formula & symmetry & system & method & remark & surface energy γ [J/m²] \\
\hline
PdSSn (210) & P2_13 & - & DFT (r2SCAN) & - & 0.91 \\
Re2V13 (011) & P-1 & - & DFT (r2SCAN) & - & 2.96 \\
AsSe2 (001) & C2 & - & DFT (r2SCAN) & - & 0.05 \\
perovskite GaLuO3 (010) & - & - & DFT (r2SCAN) & - & 1.52 \\
Cu2CdSiS4 & Pmn21 & (120) surface & r²SCAN+rVV10 & - & 0.46 \\
LiLa2RuO6 & P21/c & (10-2) surface & DFT (r2SCAN) & - & 1.05 \\
Au2Mg7Pt2 (110) & I4/mmm & - & DFT (r2SCAN) & - & 0.93 \\
HfSi4Zr5 (121) & P4/m & - & DFT (r2SCAN) & - & 2.01 \\
murdochite-type MnNi6O8 (311) & - & - & r²SCAN+U & may be polar & 1.87 \\
CdZn3Au2Ga2S8 & P1 & (001) surface & DFT (r2SCAN) & - & 0.33 \\
BaCaTi2O6 & P4/mmm & (001) surface & DFT (r2SCAN) & - & 1.08 \\
CuNiSc (001) & Pnma & spin-restricted & DFT (r2SCAN) & - & 1.78 \\
Gd2O6TiZn (010) & P2_1/c & - & DFT (r2SCAN) & - & 1.26 \\
Cd4SeS3 & P-43m & (110) surface & r²SCAN+rVV10 & - & 0.55 \\
In4Te (301) & I4/m & - & r²SCAN+rVV10 & perhaps lowered by a distortion & 0.34 \\
Ag2BaGeS4 (101) & I-42m & - & DFT (r2SCAN) & - & 0.47 \\